amorphous Ta2O5 with 4.7 OH per nm², HfCl4 adsorbed on a full inhibitor layer of acetic acid (bound by AcOH + OH* → C2H3O2* + H2O; 3.9 per nm²), less one molecule per cell,, 1.27 nm² cell, gas at 10 Pa by transition-state theory on HSE06-D3(BJ)//r2SCAN+rVV10 (remark: not checked against measurements; one patch of a glass that a learned potential made; the slab has a lower form; with estimated vibrations) => log10 of the equilibrium fractional coverage by the intact molecule at 250 °C, ignoring reactions 0.0
wurtzite AlN in which Mg replaces 6.25% of the cations and 2.08% of the N sites are left vacant for charge compensation, stress-free, one quasi-random Al45Mg3N47 cell by HSE (remark: this method missed its lab check) => theoretical energy gap (counting any defect levels) 2.71 eV
Cl_i in a-In-Ga-Zn-O (In:Ga:Zn = 1:1:2), at a site where it rests at charge -1 as a chloride ion, with Cl bonded to Zn at 2.42 Å, Zn at 2.57 Å, Zn at 2.78 Å, In at 2.90 Å, Fermi level at the conduction band minimum, against ½Cl2 by r²SCAN (remark: a learned potential made the glass; not checked against measurements; one site in one model) => ΔE_f (charge -1) -0.45 eV
aqueous half-reaction [RuF3(OH)(H2O)2] + H⁺ + e⁻ ⇌ [RuF3(H2O)3] by r2SCAN-D4/SMD//B3LYP-D4 with 12 explicit outer waters (remark: the method's mean absolute error on like measurements is 0.30 V) => standard reduction potential E° versus the standard hydrogen electrode 0.43 V
gaseous W(CF3)F5⁻, doublet, anion of: pentafluoro(trifluoromethyl)tungsten by ωB97X-D3(BJ) => r(W-C) 2.241 Å, shortest centre–ligand W–F bond distance 1.855 Å, max. central atom-ligand distance d(W-F) 1.935 Å, smallest C–W–F valence angle 82 deg, largest ∠C–W–F 175 deg, min ∠F-W-F 89 deg
two-quintuple-layer α-In2Se3 slab (tetrahedral sides adjoining the van der Waals gap) during interlayer slip from AcBbA-BcCaB to AcBbA-CaAbC, at +4% biaxial strain, sites lettered from the bottom, anions in capitals by rev-vdW-DF2 (remark: not checked against measurements; sensitive to the choice of valence shells; a change to the β form may be easier than sliding) => sliding barrier ΔE 27.43 meV per unit cell, sliding energy barrier per unit area 1.780 meV/Å^2
thermal ALD of NiSi on Ni/Si-terminated NiSi(111) from Ni(iPr-amd)2, then SiH3N(CH3)2, doses: 10 Pa for 2 s then 100 Pa for 10 s, with 5 s purges, iPr-amd: N,N'-diisopropylacetamidinate by a mean-field microkinetic model on optB88-vdW//rev-vdW-DF2 (worse than guessing on published processes) (remark: this model missed its lab check; growth from the precursor alone may be false; the precursor already loosens a ligand as it lands; the model has no sink for the precursor's carbon, so any that stays limits growth; no growth of NiSi, with solid Si3N4 favoured; that may be false, as this functional puts deposition too far uphill; not yet steady) => net Ni growth per cycle at 100 °C 0.00 atoms/nm², net Si growth per cycle at 100 °C 0.0073 atoms/nm²
clean TiN(100) slab, N atom (in C6H18N3Sn; bonded to 2 C and Sn, and to Ti of the surface; one of 2 alike) of reacted Sn(NMe2)4 (split into C6H18N3Sn (on Ti) and C2H6N (on Ti)), coverage 0.86 per nm² by r2SCAN on r2SCAN+rVV10 geometries (remark: other products may be lower) => ground-state Bader charge of N -1.24 e
the reaction MoO2Br2* → MoO2Br* + Br* on Si-terminated hexagonal MoSi2(10-11) by optB88-vdW//rev-vdW-DF2 (remark: the same calculation in rev-vdW-DF2 missed its lab check) => E_a from the adsorbed reactant 0.04 eV, apparent activation energy relative to the gas-phase reactant -3.37 eV
W (110), bare, MoCl5 adsorbed on a full inhibitor layer of thiophene (bound by thiophene → C4H4S*; 2.7 per nm²), 1.48 nm² cell, gas at 10 Pa by transition-state theory on r2SCAN+rVV10 (remark: not checked against measurements; the adsorbed precursor is ionized, so this holds only at about one per cell; with estimated vibrations) => log10 of the equilibrium fractional coverage by the intact molecule at 400 °C, ignoring reactions -0.1
NH2/NH-terminated amorphous Si3N4 (4.3 NH2/nm², 4.3 NH/nm²), reaction RuO4 → RuO4* (in which the surface's Si-N bond parts) at a full inhibitor layer of benzotriazole (bound by benzotriazole + NH2* → C6H4N3* + NH3; 3.4 per nm²), less one molecule per cell,, 1.16 nm² cell by r2SCAN+rVV10 (remark: not checked against measurements; from a constrained structure, not a true saddle; its edge-sharing tetrahedra may be unusually reactive; one patch of a glass that a learned potential made; the slab has a lower form) => ΔE_TS (vs. separated reactants) 3.82 eV, activation energy E_a referenced to the adsorbed state 4.51 eV, shift of the transition-state energy by the inhibitor, inhibited less uninhibited surface, each at its best site 3.41 eV
Ga2O3 in the amorphous phase, O atom (bonded to 3 Ga at 1.80 to 2.02 Å), defect-free, quenched sample 3 by HSE06 on r2SCAN geometries (remark: such values missed their lab check; a learned potential made the glass) => ¹⁷O quadrupolar coupling constant C_Q 5.26 MHz